DFT results

## amorphous In-Ga-Zn oxide (In:Ga:Zn = 1:2:1), Ga atom (bonded to 4 O; 3.74 Å from the defect) at interstitial H (charge -1; as H on metal; nearest metals Zn at 1.6 Å, Ga at 1.8 Å, In at 3.1 Å, Ga at 3.2 Å and Ga at 3.2 Å)
r2SCAN results
remark: such values missed their lab check; a learned potential made the glass; usually not the lowest form at this charge
⁷¹Ga NMR quadrupolar coupling parameter C_Q: -17.7 MHz
quadrupolar asymmetry: 0.65

## a-InGaZnO<sub>4</sub> obtained at a quenching rate of 3 K ps⁻¹, Ga atom (bonded to 4 O at 1.81 to 1.86 Å), quenched, defect-free, sample ID 4
r2SCAN results
remark: such values missed their lab check; a learned potential made the glass
⁷¹Ga NMR quadrupolar coupling parameter C_Q: -14.7 MHz
quadrupolar asymmetry: 0.17

## amorphous Ga<sub>2</sub>O<sub>3</sub> (a-Ga<sub>2</sub>O<sub>3</sub>), Ga atom (bonded to 4 O; 3.58 Å from the defect) at an O vacancy holding one H (charge +1; as H on metal; the missing O was bonded to 4 Ga; nearest metals Ga at 1.8 Å, Ga at 2.1 Å, Ga at 2.2 Å, Ga at 2.3 Å and Ga at 3.4 Å)
r2SCAN results
remark: such values missed their lab check; a learned potential made the glass
⁷¹Ga NMR quadrupolar coupling parameter C_Q: -19.5 MHz
quadrupolar asymmetry: 0.53

## amorphous Ga-Zn oxide (Ga:Zn = 1:1), Ga atom (bonded to 4 O at 1.82 to 1.91 Å), defect-free, quenched sample 2
LAK on r2SCAN geometries results
remark: such values missed their lab check; a learned potential made the glass
⁷¹Ga NMR quadrupolar coupling parameter C_Q: -16.8 MHz

## a-In–Ga–Zn–O with cation ratio In:Ga:Zn = 2:1:2, Ga atom (bonded to 4 O; 4.00 Å from the defect) at interstitial H (charge +1; as a hydroxyl; nearest metals Ga at 2.3 Å, Zn at 2.5 Å, In at 2.5 Å, Ga at 2.6 Å and Zn at 2.9 Å)
r2SCAN results
remark: such values missed their lab check; a learned potential made the glass
⁷¹Ga NMR quadrupolar coupling parameter C_Q: 18.2 MHz
quadrupolar asymmetry: 0.59

## amorphous In-Ga-Zn oxide (In:Ga:Zn = 2:2:1), Ga atom (bonded to 4 O at 1.82 to 1.94 Å), defect-free, quenched sample 1
r2SCAN with semicore states results
remark: such values missed their lab check; a learned potential made the glass
⁷¹Ga NMR quadrupolar coupling parameter C_Q: 22.5 MHz

## amorphous In-Ga-O with In:Ga = 1:1, Ga atom (bonded to 4 O; 3.43 Å from the defect) at an O vacancy holding two H (charge 0; as two H on metals; the missing O was bonded to 1 In and 2 Ga; nearest metals Ga at 1.9 Å, Ga at 2.0 Å, In at 2.2 Å, In at 3.5 Å and Ga at 3.7 Å)
LAK on r2SCAN geometries results
remark: such values missed their lab check; a learned potential made the glass
⁷¹Ga NMR quadrupolar coupling parameter C_Q: -14.5 MHz

## a-In–Ga–Zn–O with cation ratio In:Ga:Zn = 10:1:1, Ga atom (bonded to 5 O; 3.07 Å from the defect) at interstitial H (charge -1; as H on metal; nearest metals In at 1.8 Å, In at 1.9 Å, Ga at 3.1 Å, Ga at 3.3 Å and In at 3.3 Å)
r2SCAN results
remark: such values missed their lab check; a learned potential made the glass; usually not the lowest form at this charge; includes a lasting rearrangement of the glass
⁷¹Ga NMR quadrupolar coupling parameter C_Q: -9.1 MHz
quadrupolar asymmetry: 0.51

## amorphous In-Ga-Zn oxide (In:Ga:Zn = 2:1:3), Ga atom (bonded to 5 O; to 4 O without the defect; 3.45 Å from the defect) at interstitial H (charge -1; as a hydroxyl; nearest metals Zn at 2.5 Å, Zn at 2.6 Å, In at 2.7 Å, In at 2.9 Å and Zn at 2.9 Å)
LAK on r2SCAN geometries results
remark: such values missed their lab check; a learned potential made the glass; it may ionize in a larger cell; metals trap two of the electrons, and in HSE06 such forms are almost never as stable as charge +1
⁷¹Ga NMR quadrupolar coupling parameter C_Q: -19.0 MHz

## a-In–Ga–Zn–O with cation ratio In:Ga:Zn = 2:1:1, Ga atom (bonded to 4 O; 2.72 Å from the defect) at an O vacancy holding one H (charge -1; as H on metal; the missing O was bonded to 1 In and 2 Ga; nearest metals Ga at 1.9 Å, In at 2.0 Å, Ga at 2.7 Å, Zn at 3.1 Å and Zn at 3.3 Å)
LAK on r2SCAN geometries results
remark: such values missed their lab check; a learned potential made the glass; it may ionize in a larger cell; metals trap two of the electrons, and in HSE06 such forms are almost never as stable as charge +1
⁷¹Ga NMR quadrupolar coupling parameter C_Q: -19.6 MHz

## a-In–Ga–Zn–O with cation ratio In:Ga:Zn = 4:1:1, Ga atom (bonded to 4 O; to 6 O without the defect; 2.14 Å from the defect) at an O vacancy holding one H (charge +1; as H on metal; the missing O was bonded to 2 In, 1 Ga and 1 Zn; nearest metals In at 2.1 Å, Ga at 2.1 Å, In at 2.2 Å, Zn at 2.4 Å and Zn at 3.4 Å)
LAK on r2SCAN geometries results
remark: such values missed their lab check; a learned potential made the glass
⁷¹Ga NMR quadrupolar coupling parameter C_Q: -25.5 MHz

## amorphous In-Ga-O with In:Ga = 1:2, Ga atom (bonded to 5 O; 3.79 Å from the defect) at interstitial H (charge -1; as H on metal; nearest metals Ga at 1.5 Å, In at 3.0 Å, In at 3.0 Å, Ga at 3.1 Å and Ga at 3.2 Å)
HSE06 on r2SCAN geometries results
remark: such values missed their lab check; a learned potential made the glass; usually not the lowest form at this charge; the sign means little, as η is near 1
⁷¹Ga NMR quadrupolar coupling parameter C_Q: 15.7 MHz

## a-In–Ga–Zn–O with cation ratio In:Ga:Zn = 1:3:2, Ga atom (bonded to 4 O; 2.50 Å from the defect) at interstitial H (charge +1; as a hydroxyl; nearest metals Zn at 2.5 Å, In at 2.5 Å, Ga at 2.5 Å, Zn at 2.6 Å and In at 2.7 Å)
HSE06 on r2SCAN geometries results
remark: such values missed their lab check; a learned potential made the glass
⁷¹Ga NMR quadrupolar coupling parameter C_Q: 15.5 MHz

## a-In–Ga–Zn–O with cation ratio In:Ga:Zn = 2:3:1, Ga atom (bonded to 5 O at 1.88 to 2.11 Å), quenched, defect-free, sample ID 1
LAK on r2SCAN geometries results
remark: such values missed their lab check; a learned potential made the glass
⁷¹Ga NMR quadrupolar coupling parameter C_Q: -9.3 MHz

## a-In–Ga–Zn–O with cation ratio In:Ga:Zn = 4:2:3, Ga atom (bonded to 4 O; 3.72 Å from the defect) at an O vacancy (charge +2; the missing O was bonded to 2 In, 1 Ga and 1 Zn; nearest metals Ga at 2.0 Å, In at 2.1 Å, In at 2.5 Å, Zn at 2.6 Å and Zn at 3.2 Å)
HSE06 on r2SCAN geometries results
remark: such values missed their lab check; a learned potential made the glass
⁷¹Ga NMR quadrupolar coupling parameter C_Q: 9.5 MHz

## a-In–Ga–Zn–O with cation ratio In:Ga:Zn = 3:1:2, Ga atom (bonded to 4 O at 1.82 to 1.90 Å), quenched, defect-free, sample ID 3
LAK on r2SCAN geometries results
remark: such values missed their lab check; a learned potential made the glass
⁷¹Ga NMR quadrupolar coupling parameter C_Q: -9.2 MHz